Computed values

K2MgFeCl6 (space group C2/m) by r²SCAN+U → electron DOS effective mass 4.8 m0, effective conduction band density of states (300 K) 2.6e+20 cm⁻³, energy separation to the next conduction band of the same spin 0.02 eV, effective mass of a hole (m*$_{h}$) 5.0 m0, hole DOS mass m$_{dh}$ 5.7 m0, effective valence band density of states (300 K) 3.4e+20 cm⁻³
Sr$_{2}$Pt$_{3}$AlSi$_{4}$ (space group P-4m2, tetragonal) by DFT (r2SCAN) → modulus of elasticity in shear 50.1 GPa, elastic modulus 132 GPa, ν 0.31, crystal density 8.09 g/cm³, B 117 GPa, A^U 0.29
Zn7Ga (space group Fm-3m) by DFT (r2SCAN) → ε$_{2}$^inter(0.5 eV) 141, ε$_{2}$^inter(0.75 eV) 40, ε$_{2}$^inter(1 eV) 17, ε$_{2}$^inter(1.25 eV) 8.9, ε$_{2}$^inter(1.5 eV) 5.4, ε$_{2}$^inter(2 eV) 3.9
RbTiP$_{2}$O$_{7}$ (space group P2$_{1}$/c, monoclinic) by r²SCAN+U → hole effective mass along the b axis 10 m0
SrYCuTe2S (space group #63) by r²SCAN+rVV10 → convex hull distance ΔE$_{hull}$ 25 meV atom⁻¹, cohesive energy per atom 4.67 eV atom⁻¹, crystal density 5.59 g/cm³, spin-orbit-corrected formation energy per atom -1.581 eV atom⁻¹
SrNiPdGe2 (space group I-4m2) by DFT (r2SCAN) → unscreened free-carrier plasma energy ħω_p 5.22 eV, unscreened plasma energy (minimum over polarisation directions) 5.11 eV, lowest volume plasmon energy E$_{p}$ 13.98 eV, plasmonic quality factor −ε$_{1}$/ε$_{2}$ at 633 nm 0.09, absorptance averaged over the solar spectrum in the opaque limit 43 %, visible light transmittance of a 10 nm film 42 %
K$_{3}$CdIn$_{3}$Br$_{8}$ (space group R-3m, rhombohedral) by r²SCAN+rVV10 → formation energy -1.25 eV atom⁻¹
Ta3SeI4Br3 (space group P3m1) by r²SCAN+rVV10 → convex hull distance ΔE$_{hull}$ 0.0 meV atom⁻¹, cohesive energy per atom 4.27 eV atom⁻¹, crystal density 7.16 g/cm³, spin-orbit-corrected formation energy per atom -0.801 eV atom⁻¹
SrTa$_{4}$S$_{8}$ (space group C2/m, monoclinic) by DFT (r2SCAN) → Ta 5d electron count per atom (filled states) 3.8, S 3p electron count per atom (filled states) 4.6, sulfur 3p band centre (filled states only, valence band top at zero) -3.73 eV
Li$_{3}$AgTh$_{2}$Te$_{6}$ (space group C2/m, monoclinic) by r²SCAN+rVV10 → average Bader volume of Li 4.3 Å3, average Bader volume of Ag 21.9 Å3, average Bader volume of Th 23.5 Å3, average Bader volume of Te 44.6 Å3
sudburyite (PdSb) by DFT (r2SCAN) → average Bader volume of Pd 18.5 Å3, average Bader volume of Sb 22.8 Å3
Sc2Pt2SbAs (space group Pm) by DFT (r2SCAN) → electron DOS effective mass 0.059 m0, effective conduction band density of states (300 K) 3.6e+17 cm⁻³, ΔE to next CB 0.54 eV, effective mass of a hole (m*$_{h}$) 0.33 m0, hole DOS mass m$_{dh}$ 0.91 m0, effective valence band density of states (300 K) 2.2e+19 cm⁻³
chalcopyrite BeSiAs2 (space group I-42d) by DFT (r2SCAN) → bulk modulus 84 GPa
YPd2Pt3 (space group P6/mmm) by DFT (r2SCAN) → ε$_{2}$^inter(0.5 eV) 75, ε$_{2}$^inter(0.75 eV) 40, ε$_{2}$^inter(1 eV) 42, ε$_{2}$^inter(1.25 eV) 37, ε$_{2}$^inter(1.5 eV) 33, ε$_{2}$^inter(2 eV) 20
La$_{2}$YTaO$_{7}$ (space group Cmcm, orthorhombic) by DFT (r2SCAN) → convex hull distance ΔE$_{hull}$ 79 meV atom⁻¹, cohesive energy per atom 7.23 eV atom⁻¹, crystal density 6.82 g/cm³, spin-orbit-corrected formation energy per atom -3.604 eV atom⁻¹
Nb$_{6}$Mo$_{5}$Mn (space group Immm, orthorhombic) by DFT (r2SCAN) → Nb 4d electron count per atom (filled states) 4.2, centre of gravity of the occupied Nb 4d states with respect to the Fermi energy -2.21 eV, Mo 4d electron count per atom (filled states) 5.3, centre of gravity of the occupied Mo 4d states with respect to the Fermi energy -2.09 eV, Mn 3d electron count per atom (filled states) 5.6, centre of gravity of the occupied Mn 3d states with respect to the Fermi energy -2.57 eV